Calculated properties

## α-tantalum metal
PBEsol results
D(E) averaged from about 0.4 eV below to about 0.4 eV above E_F: 1.269 states/eV per atom

## (1 1 0) zinc-blende Sn0.5Ge0.5 surface, film thickness: 4.3 Å, termination: H
PBEsol results
film thickness t between the outermost non-hydrogen atom centers: 2.102 Å
smallest separation between two non-hydrogen atoms: 2.607 Å